interstitial H in a stack of amorphous HfO2 and amorphous SiO2 between TiN(001) electrodes with 1.7 more O per nm² (4.0 Å from the electrode's outer plane at interface 1 (with the amorphous HfO2), in the amorphous HfO2, 8.6×10¹³ per cm²) was studied in LAK (remark: one site in one model), where its number of electrons transferred from the defect to the electrode (Bader) equals -0.45 and its QTAIM atomic charge of H equals -0.55 e.